First-principles data

Formula	Case	Functional	Remark	Core-level Hf 4f7/2 binding-energy shift (relative to Hf bonded to 2 Cl and 10 C in gaseous HfCp2Cl2) [eV]
hydroxylated monoclinic HfO2(-111) surface (2.3 terminal OH/nm², 2.3 bridging OH/nm²)	Hf atom (bonded to 10 C and 2 Cl, and to O of the surface) of intact adsorbed HfCp2Cl2, θ = 0.76 nm⁻²	PBEsol ΔSCF on r²SCAN+rVV10 geometries	not checked against measurements; less sure for a transition metal in a compound	-0.64